[HSE06 on r2SCAN geometries] a-InZnO (In:Zn = 1:1), O atom (neighbours In at 2.09 Å (which has 4 O), In at 2.12 Å (5 O), In at 2.19 Å (6 O), Zn at 2.30 Å (5 O); 2.5 Å from the defect) at interstitial H (charge -1; as H on metal; nearest metals In at 2.0 Å, In at 2.0 Å, Zn at 2.8 Å, In at 2.9 Å and In at 3.8 Å) (remark: such values missed their lab check; a learned potential made the glass; usually not the lowest form at this charge): C_Q (e²qQ/h) of ¹⁷O = 3.50 MHz, quadrupolar asymmetry parameter ηQ = 0.25
[r2SCAN+rVV10] Si(100)-(2×1), with one H on each dimer atom, etch step (*Si)2(*SiH)SiF + HF(g) + H2O(g) → (*Si)(*SiH)SiF2 + *SiH + H2O(g) (HF breaking the Si-Si back bond, with H2O as the proton's relay; biaxially strained by -2%), 1.14 nm² cell: zero-point contribution to the pre-reaction co-adsorption energy of the two molecules = 0.17 eV, zero-point energy correction to the reaction energy from separated reactants to separated products = 0.02 eV